crystal, case, theory, vibrational ZPE [kJ mol⁻¹], CN_Ti
[Ti(C2O4)3]²⁻ in aqueous solution, "distorted octahedral, singlet, ligand bound by 6 carboxyl O; ligand, in any protonation state: oxalate", B3LYP-D4/C-PCM with no outer waters, 209.0, 6